Simulation summary

Q: What does optB88-vdW//rev-vdW-DF2 give for the splitting of surface-bound SiH₂I₂ into adsorbed SiHI₂ and one hydrogen adatom on the silicon-terminated (112) face of tetragonal MoSi₂ precovered with 8.1 chlorine atoms per square nanometer (1.24 nm² cell) (remark: the same calculation in rev-vdW-DF2 missed its lab check on clean surfaces' barriers; the layer has a lower arrangement that the search missed; the surface itself rearranges; the layer rearranges into a higher form than its reference, and a lower one may exist; may include a further rebuilding of the surface; the clean surface was searched harder than the layer; it binds differently on the clean surface)?
A: The TS energy shift, covered minus clean surface, gas-referenced is 2.21 eV.

Task: estimate the DFT-r2SCAN result for dissolved Co in RhSi [Pnma] (rich limits set by the pure elements or spontaneous vacancies, ignoring other compounds) (remark: this method missed its lab check; this route is in doubt).
Answer: equilibrium activation energy for diffusion by the Rh vacancy mechanism, relative to its most stable site (Rh-rich limit) 5.54 eV and Q (V_Rh mechanism, equilibrium, Si-rich, from the most stable site) 3.85 eV

Task: estimate the harmonic transition-state theory on RPBE//rev-vdW-DF2 result for the reaction Rh(CH2CHCHCH2)(Cp)* → Rh(CH2CHCCH2)(Cp)* + H* on Rh(211) precovered with 7.9 NH per nm² (1.78 nm² cell) (remark: may be too fast, as any rise to the separated fragments isn't counted; the reactant is unbound in this method, so this means little).
Answer: log10 kf(200 °C) in s⁻¹ -11.2, log10 kf(300 °C) in s⁻¹ -7.1 and log10 kf(400 °C) in s⁻¹ -4.3

Task: estimate the HSE06 on r²SCAN geometries result for an O atom (bonded to 3 In; 3.14 Å from the defect) at an O vacancy (charge 0; the missing O was bonded to 2 In and 1 Ga; nearest metals In at 1.9 Å, In at 2.1 Å, Ga at 2.2 Å, In at 3.6 Å and In at 3.6 Å) in a-InGaO (In:Ga = 2:1) (remark: such values missed their lab check; a learned potential made the glass; it may ionize in a larger cell).
Answer: ¹⁷O quadrupole coupling constant (C_Q) 6.31 MHz